DFT results

1. monoclinic Al2KRbS4 [#6]: SG4 CBM effective mass 0.38 m0